When ordered Sn₁.₅Si₂.₅C₃ (No. 160) is calculated with r2SCAN, the volume is 14.9 Å³/atom.